DFT results

Crystal & System & Theory & Remark & Harmonic wavenumber [cm-1] \\
\hline
α-cristobalite SiO2(101) with 4.9 single silanols per nm² & band of the N-N stretch of NH bonded to Hf and N (mixed with the symmetric N-C stretch of CH3 bonded to N; rock of CH3 bonded to N; one mode per cell) at the reacting site after the step O-HfCl3* + Me2NNH2 → O-HfCl2(NHNMe2)* + HCl (earlier: HfCl4 binds at O-H and loses Cl as HCl), 1.6 nm² cell & PBEsol & such values missed their lab check in r2SCAN+rVV10; the product may have lower forms & 1019 \\